Computed values

We ran r²SCAN on BaSr5Ca2 [Pbam] and found that its mean Bader atomic volume of barium is 48.3 Å³, its mean Bader atomic volume of strontium is 45.3 Å³ and its mean Bader atomic volume of calcium is 79.3 Å³.
When cubic Laves phase ZrW2 is calculated with r²SCAN, the mean Bader atomic volume of zirconium is 14.3 Å³ and the mean Bader atomic volume of tungsten is 20.6 Å³.
When Ta2Ga3Al4 [C2/m, No. 12] is calculated with r²SCAN, the mean Bader atomic volume of tantalum is 19.8 Å³, the mean Bader atomic volume of gallium is 17.3 Å³ and the mean Bader atomic volume of aluminum is 12.8 Å³.
We ran r²SCAN+rVV10 on ICl [P21/c, No. 14] and found that its mean Bader atomic volume of iodine is 37.0 Å³ and its mean Bader atomic volume of chlorine is 29.7 Å³.
When AgCuTiSe3 [P21/m, No. 11] is calculated with r²SCAN, the mean Bader atomic volume of silver is 20.7 Å³, the mean Bader atomic volume of copper is 13.3 Å³, the mean Bader atomic volume of titanium is 9.8 Å³ and the mean Bader atomic volume of selenium is 27.6 Å³.
When Sr5(BO3)3Br [C2221, No. 20] is calculated with r²SCAN, the mean Bader atomic volume of strontium is 17.0 Å³, the mean Bader atomic volume of boron is 1.6 Å³, the mean Bader atomic volume of oxygen is 16.2 Å³ and the mean Bader atomic volume of bromine is 33.6 Å³.
We ran r²SCAN+rVV10 on InGaTe3 [Cc, No. 9] and found that its mean Bader atomic volume of indium is 24.4 Å³, its mean Bader atomic volume of gallium is 18.3 Å³ and its mean Bader atomic volume of tellurium is 41.7 Å³.
We ran r²SCAN on Hf3Zr3AlSb2 [P-62m, No. 189] and found that its mean Bader atomic volume of hafnium is 18.9 Å³, its mean Bader atomic volume of zirconium is 18.3 Å³, its mean Bader atomic volume of aluminum is 22.0 Å³ and its mean Bader atomic volume of antimony is 31.3 Å³.